DFT results

| crystal | case | method | shortest adsorbate–surface F–Ni distance [Å] |
|---|---|---|---|
| F2 on the bare nickel (111) surface | coverage 1.20 per nm², reacted: split into 2 × F (on Ni), 1 F-F bond opened | RPBE | 2.02 |